## ScZr2Rh3 (P4/mmm)
r2SCAN meta-GGA results
optical dielectric constant (real part, 633 nm): -2.8
imaginary permittivity ε″ at 633 nm: 12

## BaPd4In2Sn (R-3m)
r2SCAN meta-GGA results
optical dielectric constant (real part, 633 nm): -6.7
imaginary permittivity ε″ at 633 nm: 9.6

## ZrPdAuZn (F-43m)
r2SCAN meta-GGA results
optical dielectric constant (real part, 633 nm): 0.12
imaginary permittivity ε″ at 633 nm: 8.7

## Ba₂Mg₄Sn₃Bi (P4̄m2)
r2SCAN meta-GGA results
optical dielectric constant (real part, 633 nm): 14
imaginary permittivity ε″ at 633 nm: 16